Calculated properties

When an unsupported (112) nanosheet comprising 8 cationic layers of t-Hf0.5Zr0.5O2 (P42/nmc) (indexed on a 3.6 × 3.6 × 5.2 Å cell, Hf and Zr in alternate planes, in-plane lattice relaxed, with areas as cut, bare) is calculated with r²SCAN+rVV10 (remark: not checked against measurements; the film left that phase as it relaxed, and what it became depends on the search), the interlayer separation Δz between cation planes 1 and 2 (plane 1 at the surface, two-face average) is 1.285 Å, the interlayer separation Δz between cation planes 2 and 3 (plane 1 at the surface, two-face average) is 2.230 Å, the interlayer separation Δz between cation planes 3 and 4 (plane 1 at the surface, two-face average) is 1.478 Å and the interlayer separation Δz between cation planes 4 and 5 (plane 1 at the surface, two-face average) is 2.131 Å. When a free-standing (211) film of 2 cation layers cut from antipolar orthorhombic (Pbca) HfO2 (indexed on a 10.0 × 5.2 × 5.0 Å cell, bare) is calculated with r²SCAN+rVV10 (remark: not checked against measurements), the interlayer separation Δz between cation planes 1 and 2 (plane 1 at the surface, two-face average) is 2.947 Å. When a free-standing (110) film of 6 cation layers cut from tetragonal (P42/nmc) ZrO2 (indexed on a 3.6 × 3.6 × 5.2 Å cell, at +3% biaxial strain, bare, held to its symmetry) is calculated with r²SCAN+rVV10 (remark: not checked against measurements; keeps its phase only while its symmetry is held), the interlayer separation Δz between cation planes 1 and 2 (plane 1 at the surface, two-face average) is 2.560 Å, the interlayer separation Δz between cation planes 2 and 3 (plane 1 at the surface, two-face average) is 2.537 Å and the interlayer separation Δz between cation planes 3 and 4 (plane 1 at the surface, two-face average) is 2.529 Å.